Computed values

formula & space group & theory & highest spin moment in any atom-centred sphere [μB] & average spin splitting in the highest 1 eV of occupied states [eV] & avg. spin splitting (CBM to CBM + 1 eV) [eV] & E(best non-AM order) − E(best AM order) [meV per magnetic atom] \\
\hline
TlU$_{2}$O$_{6}$ & Imma & r2SCAN+U & 0.91 & 0.005 & 0.014 & 0.1 \\
NaFe(SO$_{4}$)F·2H$_{2}$O & P2$_{1}$/m & r2SCAN+U & 3.44 & 0.001 & 0.004 & 0.0 \\